Computed values

AuCu₂ (P-3m1) by DFT (LDA) → density of states at the Fermi level 0.296 states/eV per atom, mean Fermi velocity 10.43 10⁵ m/s